Simulation summary

We ran SCAN on trigonal HfTe2 [#164] and found that its density of states within about 0.2 eV of the Fermi level is 0.247 states/eV per atom and its mean Fermi velocity is 4.923 10⁵ m/s. When tetragonal LaIn2SiGe [#107] is calculated with SevenNet-0 (machine-learned potential) (remark: without LO-TO splitting), the highest zone-center phonon is 292 cm⁻¹. We ran PBE0 on perovskite-type RbNbO3 [#38] (-2.4% uniaxial strain parallel to [001]) and found that its calculated band gap is 4.06 eV. We ran DFT (LDA) on trigonal Mg6S5Se [#156] (-2% (10-10) biaxial strain) and found that its electron effective mass is 0.23 electron masses. We ran GFN1-xTB (tight binding) on SnSiGe2 [Cm] (Cm order with 61% unlike pairs) and found that its volume is 25.2 Å³ per atom. When a 2D form of PtAsF (uniaxial strain ε_yy = +0.75%, y in-plane and ⊥ shortest lattice vector) is calculated with DFT-PBEsol, the energy relative to the unstrained cell is 0.167 meV/atom and the uniaxial stress, positive in tension is 0.321 N/m. When orthorhombic ordered Hf0.5Zr0.5O2 [#31] is calculated with DFT-PBEsol (remark: doubtful: it includes the strain energy of another functional's geometry), the formation energy is -3.59 eV per atom. We ran DFT (LDA) on hexagonal YAg3Si2 [#191] and found that its density of states within about 0.2 eV of the Fermi level is 0.406 states/eV per atom.